DFT results

formula & symmetry & case & method & mean in-plane true stress (at 0.8% biaxial strain) [GPa] & mean in-plane true stress (at 2% biaxial strain) [GPa] & mean in-plane true stress (at 4% biaxial strain) [GPa] & mean in-plane true stress (at 6% biaxial strain) [GPa] & mean in-plane true stress (at 8% biaxial strain) [GPa] & mean in-plane true stress (at 10% biaxial strain) [GPa] \\
\hline
Al3Sc & Pm-3m & L12 structure, in biaxial tension in (111), equal strains in the plane, free along its normal & DFT-r2SCAN & 1.79 & 4.13 & 7.17 & 9.49 & 11.3 & 12.5 \\